Computed values

We ran LDA on t-phase HfO<sub>2</sub> (P42/nmc) anion-doped with S on 6.25% of the anion sublattice (stress-free, Hf32O60S4 cell) (remark: the same calculation in r2SCAN+rVV10 missed its lab check; the tetragonal cell is distorted, and is tetragonal only on average) and found that its energy relative to the polar Pca21 phase is 56.2 meV per formula unit.
We ran RPBE on r2SCAN geometries on Ni migration by the vacancy mechanism in Ti2CN (space group I41/amd) (an ordered alloy, on Ti's site, paired with a vacancy of Ti) (remark: the same calculation in r2SCAN missed its lab check; diffusion in real samples may be far faster) and found that its activation energy of diffusion with equilibrium vacancies (against bulk Ti) is 8.16 eV.
When an ordered monolayer of the thiol C6H6S (R-SH → RS* + ½ H2, R = phenyl) on bare WC(0001), ending in W (3.42 molecules per nm², 1 per cell) is calculated with rev-vdW-DF2 (remark: not checked against measurements), the work function of the uncoated surface is 5.10 eV.
We ran ωB97X-D3(BJ) on the reactant complex of the gas-phase abstraction Co(tmeda)Cl2 + OH → Co(CH3N(CH2)CH2CH2N(CH3)CH3)Cl2 + H2O (triplet; tmeda: tetramethylethylenediamine) (remark: spin-contaminated) and found that its C-H distance (bond that the reaction breaks) is 1.09 Å, its C-H Mayer bond order (bond that the reaction breaks) is 0.94, its O-H distance (bond that the reaction forms) is 2.41 Å and its O-H Mayer bond order (bond that the reaction forms) is 0.00.
We ran binary-encounter-Bethe (BEB) theory on G0W0 levels//ωB97X-D3(BJ) on gaseous Zn(acac) (name: (acetylacetonato)zinc) (remark: not checked against measurements) and found that its electron-impact ionization rate coefficient (Maxwellian electrons, kT = 2 eV) is 7.6e-16 m³/s, its electron-impact ionization rate coefficient (Maxwellian electrons, kT = 3 eV) is 4.6e-15 m³/s, its electron-impact ionization rate coefficient (Maxwellian electrons, kT = 5 eV) is 2.5e-14 m³/s and its electron-impact ionization rate coefficient (Maxwellian electrons, kT = 10 eV) is 1.2e-13 m³/s.
We ran rev-vdW-DF2 on the band of the antisymmetric C-H stretch of CH2 bonded to C and Zn (mixed with the antisymmetric C-H stretch of CH3 bonded to C; one mode per cell) at the reacting site after the step ZnEt2 → ZnEt* + Et* on clean Ir(111) (1.0 nm² cell) (remark: not checked against measurements; the product may have lower forms) and found that its infrared intensity (per cell, field normal to the surface) is 0.2 km/mol.
We ran r2SCAN on HSE06 geometries on the v<sub>B</sub> defect in h-BN (at the measured lattice, charge 0, spin 1/2, about C2v symmetry, nucleus: B with 3 N at 1.40 to 1.45 Å, 1.4 Å from the atom with the most spin, mean of 2 alike) (remark: may be spin-contaminated; in a test radical the isotropic part was over 25% off the all-electron value) and found that its isotropic ¹¹B hyperfine coupling a is -15.8 MHz and its axial ¹¹B hyperfine coupling b (A∥ = a + 2b) is 6.91 MHz.
When CH<sub>3</sub>CH(CH<sub>3</sub>)OH on F-precovered Rh(111) (9.9 F/nm²) (1.01 nm² cell) is calculated with r2SCAN+rVV10//rev-vdW-DF2 (remark: the same calculation in rev-vdW-DF2 missed its lab check on clean surfaces; the slab's lower magnetic state isn't used), the adsorption energy (negative if bound) is -1.87 eV and the change in adsorption energy from the clean surface (positive if weaker) is -0.84 eV.
We ran HSE06 on r2SCAN+rVV10 geometries on perovskite CaTiO3 with 1 Zn for Ti and 2 La for Ca in 8 formula units (lowest arrangement found, stress-free, space group P1) (remark: not checked against measurements) and found that its computed band gap is 3.37 eV.
We ran B3LYP-D4/C-PCM on the first transition state in the aqueous cleavage of the Si-O bond of Si-OH at a bridgehead of the cage Si(OSiH2O)3SiH (a cluster model of SiO2) by H3PO4 (3 further explicit waters, etchant at 1 mol/L, associative path; at this point: Si-O forms) and found that its Si-O distance (bond to the leaving group) is 1.648 Å, its magnitude of the imaginary frequency is 106 cm-1, its Si-O distance (forming bond) is 2.253 Å and its angle between the forming bond and the bond to the leaving group is 80 degrees.
We ran r2SCAN on a Ga atom (bonded to 4 O; 3.13 Å from the defect) at interstitial H (charge +1; as a hydroxyl; nearest metals Zn at 2.3 Å, Ga at 2.4 Å, Ga at 2.9 Å, Zn at 3.0 Å and Ga at 3.1 Å) in amorphous gallium zinc oxide with an atomic Ga:Zn ratio of 2:1 (remark: such values missed their lab check; a learned potential made the glass; includes a lasting rearrangement of the glass) and found that its quadrupole coupling C_Q of ⁷¹Ga is 21.3 MHz and its field-gradient asymmetry η is 0.36.
We ran r2SCAN+rVV10 on the antipolar Pbca phase of HfO<sub>2</sub> with Mg and Ta substituted on 3.12% and 6.25% of the cation sites, respectively (stress-free, one quasi-random Hf29Ta2MgO64 cell) and found that its effective coordination number of Ta is 6.7, its mean bond length of Ta is 2.049 Å, its effective coordination number of Hf is 6.8, its mean bond length of Hf is 2.131 Å, its effective coordination number of Mg is 6.6 and its mean bond length of Mg is 2.173 Å.
When a Hf atom (bonded to 3 N and 5 C) of intact adsorbed HfCp(NMe2)3 on bare Pd(111) (coverage 0.95 per nm²) is calculated with RPBE ΔSCF on r2SCAN+rVV10 geometries (remark: not checked against measurements; less sure for a transition metal in a compound), the core-level Hf 4f7/2 binding-energy shift (relative to Hf bonded to 3 N and 5 C in gaseous HfCp(NMe2)3, after adding the adsorbate-free surface's work function) is 0.72 eV.
We ran RPBE//rev-vdW-DF2 on bond scission in Si<sub>3</sub>H<sub>8</sub>* to give SiH<sub>3</sub>SiH<sub>2</sub>* and SiH<sub>3</sub>* on Si-terminated NbSi<sub>2</sub>(10-12) with a pre-existing Br adlayer of 6.5 atoms per nm² (1.53 nm² cell) (remark: the surface itself rearranges; the layer rearranges into a higher form than its reference, and a lower one may exist; an adsorbed state may be short-lived; only an estimate, as no saddle converged) and found that its reverse activation barrier from the separately adsorbed products is 2.87 eV.
When an O atom (bonded to 4 In at 2.13 to 2.25 Å) in amorphous indium gallium oxide with an atomic In:Ga ratio of 2:1 (defect-free, quenched sample 5) is calculated with r2SCAN with semicore states (remark: such values missed their lab check; a learned potential made the glass), the quadrupole coupling C_Q of ¹⁷O is -1.79 MHz.
We ran rev-vdW-DF2 on the band of the Si-O stretch of OH bonded to Si (3 modes per cell) at the reacting site before the step O-H* + O-Hf(OH)3* → (O)2Hf(OH)2* + H2O (earlier: HfCl4 binds at O-H and loses Cl as HCl, then H2O replaces the grafted group's Cl with OH, releasing HCl (three times)) on amorphous SiO2 with 4.1 OH per nm² (1.5 nm² cell) (remark: one small patch, and a learned potential made the glass) and found that its mean length of the stretching bonds is 1.620 Å.
When the aqueous Ge(OH)F<sub>2</sub>-OSiH<sub>3</sub> + HCl reaction (Ge–O cleavage, SiGe oxide cluster model) (3 further explicit waters, etchant at 1 mol/L, its parts already together, associative path) is calculated with PBE0-D3(BJ)/SMD//B3LYP-D4 (remark: this method missed its lab check), the Gibbs energy of the third intermediate relative to the separated reactants (adduct, 25 °C) is 7.3 kJ/mol, the Gibbs energy of the fourth transition state relative to the separated reactants (Ge-O breaks, 25 °C) is 24.6 kJ/mol and the Gibbs energy of the product complex relative to the separated reactants (25 °C) is -0.3 kJ/mol.
We ran ωB97M-V/SMD//B3LYP-D4 on HF-mediated Si–N bond cleavage in the Si(NH<sub>2</sub>)<sub>2</sub>(OH)-NHSiH<sub>3</sub> cluster model of SiN_x in water (4 further explicit waters, etchant at 1 mol/L, an alternative to the lowest path found, associative path) (remark: this method missed its lab check; ωB97M-V's Si-N barriers are far below those from measured etch rates) and found that its Gibbs energy barrier at 25 °C (largest rise from the reactants or any minimum reached first) is 59.4 kJ/mol.
When one impact of a neutral 5 eV F atom on HfO<sub>2</sub>(-111) (monoclinic, fluorinated, 18.3 F/nm²) (incident along the normal, aimed at a point 0.1 Å from the highest Hf atom, on a line that passes 0.54 Å from F 1.8 Å above the top and 0.10 Å from Hf at the top, slab at 0 K, depths below the host's highest atom, negative above it) is calculated with r2SCAN molecular dynamics (remark: one trajectory, not a mean), the depth of the projectile (at 1.3 fs) is -4.54 Å, the depth of the projectile (at 10.1 fs) is -3.91 Å, the depth of the projectile (at 19 fs) is -3.28 Å, the depth of the projectile (at 23.7 fs) is -3.03 Å, the depth of the projectile (at 35.1 fs) is -2.80 Å and the depth of the projectile (at 54.6 fs) is -2.55 Å.
We ran rev-vdW-DF2 on the band of the bend of OH bonded to Si (mixed with the Si-O stretch of OH bonded to Si; motion of the slab's own bonds; 7 modes per cell) at the reacting site after the step O-H* + HfCl4 → O-HfCl3* + HCl on OH-terminated 4H-SiC(0001) (one OH per surface Si atom) (1.0 nm² cell) (remark: an idealized termination; the product may have lower forms) and found that its harmonic wavenumber (intensity-weighted mean) is 971 cm-1.
When a Ge atom (bonded to 4 Si at 2.39 to 2.40 Å; 3.8 Å from the defect's centre; 0.7 Å into the Si0.5Ge0.5 from the interface) at a Si vacancy (charge -1; spin moment 1 μB; 3.5 Å into the Si0.5Ge0.5 from the interface) in a stack of pseudomorphic Si0.5Ge0.5 on Si(001) is calculated with PBEsol ΔSCF on HSE06 geometries (remark: atoms' shifts narrowly missed their lab check; one small model of the interface), the initial-state part of the Ge 2p shift (relative to the same atom without the defect) is -0.31 eV and the final-state (screening) part of the Ge 2p shift (relative to the same atom without the defect) is -0.05 eV.
We ran transition-state theory on r2SCAN+rVV10 with PBEsol's prefactor on a single Ni adatom on Pt(111) under 1.5% of biaxial tension (remark: not checked against measurements; the slab's magnetism may be an artefact) and found that its rate per path of hopping in the easiest direction (25 °C) is 2.6e+08 s⁻¹, its rate per path of hopping in the easiest direction (100 °C) is 1.8e+09 s⁻¹, its rate per path of hopping in the easiest direction (250 °C) is 1.6e+10 s⁻¹ and its rate per path of hopping in the easiest direction (400 °C) is 5.2e+10 s⁻¹.
When polar o-ZrO<sub>2</sub> co-doped on the cation sublattice with Mg (3.12%) and W (3.12%) (stress-free, one quasi-random Zr30MgWO64 cell, uniform polarization reversal with the polar and spacer layers swapping roles) is calculated with r2SCAN (remark: not checked against measurements; another path to the same state is lower), the switching barrier is 55.4 meV per formula unit.
We ran rev-vdW-DF2 with HSE06 band edges on Sn on Ga's site in Ga3AlP4 (space group P-43m) (an ordered alloy, with the pure elements as reservoirs) (remark: not checked against measurements) and found that its formation energy with Fermi level in mid gap is 1.24 eV and its most stable charge with Fermi level in mid gap is 1 e.